Simulation summary

r2SCAN+D4 predicts that Bi2SeS2 (space group C2/m, No. 12) has an E_f of -0.4 eV atom⁻¹. r2SCAN predicts that Fe3Co (space group P42/mmc) has a B0 of 198 GPa. LDA gives scandium hafnium titanium nitride (ScHf8TiN12) (space group C2/m, No. 12) a B0 of 241 GPa. PBE0 predicts that cesium silver iodide (CsAg2I3) (space group Pnma, No. 62) has a net magnetic moment μ of 0.0 Bohr magnetons per atom. r2SCAN+rVV10 gives BiLiTeI2 (space group P3m1, No. 156) a mass density of 5.45 g cm⁻³, a formation energy with respect to competing phases of 47 meV atom⁻¹ and a cohesive energy per atom of 2.66 eV atom⁻¹. r2SCAN gives the intermetallic TiFeCo2(101) surface (space group P4/mmm, No. 123) a surface formation energy of 2.6 J m⁻². r2SCAN gives a neutral nitrogen-site vacancy (VN) in titanium niobium nitride (TiNb7N12) (space group Pm, No. 6) a vacancy-induced change in total magnetic moment of 0.00 Bohr magnetons. HSE06 gives ordered MnTe0.0625S0.9375 (space group I-43m, No. 217) a largest atomic magnetic moment of 4.30 Bohr magnetons, a Js of 0.00 T and an energetic preference for ferromagnetism over the lowest-lying alternative ordering of -125 meV per magnetic atom. r2SCAN+rVV10 predicts that intermetallic TiFeIrGa (space group F-43m, No. 216) has a largest atomic magnetic moment of 0.73 Bohr magnetons, a Js of 0.00 T and an energetic preference for ferromagnetism over the lowest-lying alternative ordering of -6 meV per magnetic atom. r2SCAN+rVV10 gives Zn4N2ClF (space group I-42m, No. 121) an E_f of -0.8 eV atom⁻¹. r2SCAN predicts that yttrium oxide (Y3O) (space group R-3c, No. 167) has a volume of 23 A^3/atom. r2SCAN gives intermetallic MnGaAl3 (space group Imma, No. 74) a net magnetic moment μ of 0.0 Bohr magnetons per atom. r2SCAN gives Cs8N22O2 (space group P42cm, No. 101) a theoretical band gap of 2.8 eV. band alignment (HSE06, as a correction to r2SCAN+rVV10) gives a (100) slab of magnesium oxide (MgO) (against: Si) a HSE06 conduction band offset at the most stable surface relative to Si of 4.94 eV, a HSE06 hole injection barrier from silicon at the most stable surface of 0.61 eV and a lower of the electron and hole barrier heights from silicon calculated with HSE06 of 0.61 eV. r2SCAN+U predicts that barium manganese uranium oxide (Ba2MnUO6) (space group I4/m, No. 87) has a net magnetic moment μ of 0.5 Bohr magnetons per atom. r2SCAN predicts that nickel iridium boride (Ni2Ir3B3) (space group Imm2, No. 44) has a shear elastic modulus of 98 GPa and an E-modulus of 266 GPa. r2SCAN gives a (111) slab of nickel aluminum germanide (Ni3Al2Ge) (space group P4/mmm, No. 123) (no spin) a work function of 4.8 eV. HSE06 predicts that SiAs4Se8 (space group F-43m, No. 216) has a theoretical band gap of 1.0 eV. r2SCAN predicts that MgScBO4 (space group Pnma) has a mass density of 3.55 g cm⁻³, a formation energy with respect to competing phases of 16 meV atom⁻¹ and a cohesive energy per atom of 6.52 eV atom⁻¹. As measured, it has a density of 3.325 g/cm³ (warwickite, X-ray diffraction). r2SCAN predicts that magnesium vanadium oxide (MgVO2) (space group P2/m, No. 10) has a shear elastic modulus of 118 GPa and an E-modulus of 290 GPa. r2SCAN+rVV10 predicts that Li2H4TeO6 (space group C2/m, No. 12) has a net magnetic moment μ of 0.0 Bohr magnetons per atom. HSE06 predicts that lithium niobium oxide (Li7NbO6) (space group R3, No. 146) has a theoretical minimum vertical gap between the valence and conduction bands of 5.61 eV and a theoretical band-gap energy (incl. SOC) of 5.36 eV. r2SCAN gives NaCu3Pt4O12 (space group Im-3) (remark: the magnetic order is undecided) a net magnetic moment μ of 0.0 Bohr magnetons per atom. r2SCAN gives the (100) surface of SrCoGe3 (space group I4mm) (no spin) a surface formation energy of 0.9 J m⁻². r2SCAN gives sodium gold molybdenum oxide (Na15AuMo8O32) (space group C2/m, No. 12) a volume of 13 A^3/atom. r2SCAN gives potassium gallium arsenide (KGaAs4) (space group Pnma, No. 62) a mass density of 4.38 g cm⁻³, a formation energy with respect to competing phases of 8 meV atom⁻¹ and a cohesive energy per atom of 2.94 eV atom⁻¹. r2SCAN gives Au16Zr36C18PS (space group Pm, No. 6) a net magnetic moment μ of 0.0 Bohr magnetons per atom. r2SCAN+D4 predicts that As4S30 (space group P1, No. 1) has a volume of 28 A^3/atom. r2SCAN gives Cs2Rb3Sr2Ta2O8F3 (space group C2) an E_f of -2.9 eV atom⁻¹. the study of a defect (r2SCAN, against HSE06's band edges) predicts that a carbon-site vacancy (VC) in 33R-SiC (space group R3m, No. 160) has a formation energy of the defect with the Fermi level at mid-gap, under growth conditions that favour it of 4.18 eV. r2SCAN predicts that YGeTe3 (space group P-31m, No. 162) has an E_f of -0.9 eV atom⁻¹. r2SCAN gives silver titanium nitride (Ag2Ti8N9) (space group P-3m1, No. 164) a shear elastic modulus of 89 GPa and an E-modulus of 236 GPa.